DFT results

transition-state theory on ωB97M-V//r²SCAN+rVV10 predicts that tricarbonyl(trimethylenemethane)ruthenium adsorbed on amino-functionalized HfO2(001) (monoclinic phase, μ-NH2 coverage 3.8/nm², μ-OH coverage 3.8/nm²) (surface cell area 1.06 nm²) (remark: not checked against measurements; a lower, reacted state exists; the slab has a lower form) has an Arrhenius E_a for molecular desorption at 250 °C of 0.63 eV, a log10 of the molecular desorption rate constant in s⁻¹ at 150 °C of 9.8, a log10 of the molecular desorption rate constant in s⁻¹ at 250 °C of 11.2, a log10 of the molecular desorption rate constant in s⁻¹ at 350 °C of 12.2 and a log10 of the molecular desorption rate constant in s⁻¹ at 450 °C of 12.8.